Calculated properties

Compound & Case & Method & Remark & Calculated centroid of the I p-derived gap state above the VBM [eV] & Calculated low-energy edge of the I p gap level, E − E_V [eV] & Calculated E_top − E_VBM of the I p level in the gap [eV] & Fractional occupation of the I p impurity level within the gap [%] & Fraction of the I p level in the band gap residing on I [%] \\
\hline
SnO2 (P42/mnm) heavily doped with I to 1.1×10²¹ cm⁻³ (2.08% substitution of O) & periodic array of neutral dopants, at the undoped r2SCAN lattice, site symmetry m, no spin-orbit coupling & HSE06 on r2SCAN geometries & not checked against measurements; another form is close in energy, and other methods may prefer it & 0.44 & 0.29 & 0.58 & 100 & 31 \\